DFT (PBEsol) gives FePd<sub>5</sub> (No. 123) a D<sub>calc</sub> of 11.51 g/cm3, an average nearest-neighbor distance of 2.658 Å, a cell parameter a of 2.709 Å, a c of 11.55 Å and an average nearest-neighbor distance at the 12-coordinate Pd site of 2.729 Å.
r2SCAN meta-GGA gives Bi<sub>3</sub>RuAl<sub>2</sub>O<sub>9</sub> (No. 164) a D<sub>calc</sub> of 9.060 g/cm3, an average nearest-neighbor distance of 2.008 Å, a cell parameter a of 5.346 Å, a c of 6.857 Å and an average nearest-neighbor distance at the 6-coordinate Al site of 1.884 Å.
r2SCAN meta-GGA gives ZrScTi2Ni8In4 (I4/mmm) a D<sub>calc</sub> of 8.221 g/cm3, an average nearest-neighbor distance of 2.639 Å, a cell parameter a of 6.153 Å, a c of 12.39 Å and an average first-shell bond length around the In site of 2.784 Å.
DFT (PBEsol) gives InGaMgO<sub>4</sub> (No. 160) a D<sub>calc</sub> of 5.542 g/cm3, an average nearest-neighbor distance of 1.988 Å, a cell parameter a of 3.345 Å, a c of 25.30 Å and an average nearest-neighbor distance at the 4-coordinate Mg site of 1.984 Å.
r2SCAN meta-GGA predicts that AgPAsN (No. 1) has a D<sub>calc</sub> of 5.400 g/cm3, an average nearest-neighbor distance of 2.003 Å, a cell parameter a of 6.565 Å, a cell parameter along the b axis of 6.593 Å and a c of 7.168 Å.
HSE06 hybrid DFT predicts that CoAl<sub>2</sub>SO<sub>8</sub> (No. 65) has a D<sub>calc</sub> of 4.529 g/cm3, an average nearest-neighbor distance of 1.710 Å, a cell parameter a of 5.864 Å, a cell parameter along the b axis of 6.229 Å, a c of 5.479 Å and an average nearest-neighbor distance at the 6-coordinate S site of 1.658 Å.
As measured, VO2 (P21/c) has a density of 4.654 g/cm³. r2SCAN meta-GGA gives VO<sub>2</sub> (vanadium dioxide) (No. 141) a D<sub>calc</sub> of 4.245 g/cm3, an average nearest-neighbor distance of 1.898 Å, a cell parameter a of 3.776 Å, a c of 9.102 Å and a minimum nearest-neighbour distance for V of 1.898 Å.
DFT (PBEsol) gives Rb<sub>2</sub>AgHoF<sub>6</sub> (No. 123) a D<sub>calc</sub> of 4.910 g/cm3, an average nearest-neighbor distance of 2.332 Å, a cell parameter a of 4.437 Å and a c of 9.584 Å.
r2SCAN meta-GGA gives MgCd<sub>4</sub>S<sub>3</sub>Te<sub>2</sub> (No. 160) a D<sub>calc</sub> of 4.760 g/cm3, an average nearest-neighbor distance of 2.612 Å, a cell parameter a of 4.331 Å, a c of 53.18 Å and an average nearest-neighbor distance at the 4-coordinate Cd site of 2.640 Å.
r2SCAN meta-GGA gives YSc<sub>2</sub>O<sub>3</sub> (No. 164) a D<sub>calc</sub> of 5.216 g/cm3, an average nearest-neighbor distance of 2.237 Å, a cell parameter a of 3.209 Å, a c of 8.096 Å and an average nearest-neighbor distance at the 6-coordinate O site of 2.297 Å.
DFT (PBEsol) predicts that Fe<sub>3</sub>Co<sub>3</sub>Pt<sub>2</sub> (No. 25) has a D<sub>calc</sub> of 12.39 g/cm3, an average nearest-neighbor distance of 2.367 Å, a cell parameter a of 4.607 Å, a cell parameter along the b axis of 4.631 Å, a c of 4.612 Å and an average nearest-neighbor distance at the 14-coordinate Fe site of 2.683 Å.
r2SCAN meta-GGA gives MgIr<sub>2</sub>Ge<sub>2</sub> (No. 59) a D<sub>calc</sub> of 11.26 g/cm3, an average nearest-neighbor distance of 2.521 Å, a cell parameter a of 3.947 Å, a cell parameter along the b axis of 4.348 Å, a c of 9.517 Å and an average first-shell bond length around the Ge site of 2.762 Å.
r2SCAN meta-GGA predicts that BaSb3 (P21/c) (at 6 GPa) has a D<sub>calc</sub> of 6.986 g/cm3, an average nearest-neighbor distance of 2.991 Å, a shortest bond length from Ba to its first coordination sphere of 3.379 Å, a maximum distance from Ba to its first-shell neighbors of 3.598 Å and a dilatation ΔV/V of -20.08 %.
r2SCAN meta-GGA gives Ru3Ni2Cu (P3m1) (remark: doubtful) a D<sub>calc</sub> of 10.76 g/cm3.
DFT (PBEsol) predicts that GdMnTiSn<sub>2</sub> (No. 119) (remark: not the ground state; doubtful) has a D<sub>calc</sub> of 7.789 g/cm3, an average nearest-neighbor distance of 2.795 Å, a cell parameter a of 4.121 Å, a c of 12.49 Å and an average nearest-neighbor distance at the 16-coordinate Gd site of 3.487 Å.
r2SCAN meta-GGA predicts that PdCu<sub>4</sub> (No. 12) has a D<sub>calc</sub> of 9.773 g/cm3, an average nearest-neighbor distance of 2.514 Å, a cell parameter a of 8.584 Å, a cell parameter along the b axis of 2.679 Å, a c of 6.303 Å and a conventional unit-cell parameter β of 122.3 deg.
rVV10 predicts that Sn2ZnS3 (I4/mmm) has a D<sub>calc</sub> of 4.645 g/cm3, an average nearest-neighbor distance of 2.488 Å, a cell parameter a of 4.115 Å, a c of 16.84 Å and an average nearest-neighbor distance at the 6-coordinate Zn site of 2.721 Å.
DFT (PBEsol) gives TiVO<sub>4</sub> (No. 113) a D<sub>calc</sub> of 4.503 g/cm3 and an average nearest-neighbor distance of 1.899 Å.
DFT (PBEsol) predicts that Na<sub>2</sub>Zn<sub>2</sub>SbAs (No. 115) has a D<sub>calc</sub> of 4.639 g/cm3, an average nearest-neighbor distance of 2.751 Å, a cell parameter a of 4.548 Å, a c of 6.461 Å and an average nearest-neighbor distance at the 8-coordinate Sb site of 2.836 Å.
r2SCAN meta-GGA gives Sc3SnC2 (P63/mmc) a D<sub>calc</sub> of 4.617 g/cm3, an average nearest-neighbor distance of 2.429 Å, a cell parameter a of 3.330 Å, a c of 20.79 Å and an average nearest-neighbor distance at the 6-coordinate C site of 2.312 Å.
HSE06 hybrid DFT predicts that CsRbK<sub>4</sub>I<sub>6</sub> (No. 12) has a D<sub>calc</sub> of 3.220 g/cm3, an average nearest-neighbor distance of 3.612 Å, a cell parameter a of 26.91 Å, a cell parameter along the b axis of 5.161 Å, a c of 8.946 Å and a conventional unit-cell parameter β of 109.4 deg.
r2SCAN meta-GGA predicts that Y<sub>3</sub>HfZn<sub>2</sub>Al<sub>6</sub> (No. 160) has a D<sub>calc</sub> of 5.378 g/cm3, an average nearest-neighbor distance of 2.833 Å, a cell parameter a of 5.466 Å, a c of 26.42 Å and an average nearest-neighbor distance at the 16-coordinate Y site of 3.235 Å.
r2SCAN meta-GGA predicts that Mo5Pd (P4/mmm) has a D<sub>calc</sub> of 10.36 g/cm3, an average nearest-neighbor distance of 2.706 Å, a cell parameter a of 3.189 Å, a c of 9.243 Å and an average nearest-neighbor distance at the 14-coordinate Mo site of 2.910 Å.
r2SCAN meta-GGA gives Ru<sub>12</sub>Al<sub>2</sub>In (No. 87) a D<sub>calc</sub> of 10.85 g/cm3, an average nearest-neighbor distance of 2.623 Å, a cell parameter a of 6.069 Å, a c of 11.48 Å and an average nearest-neighbor distance at the 12-coordinate In site of 2.810 Å.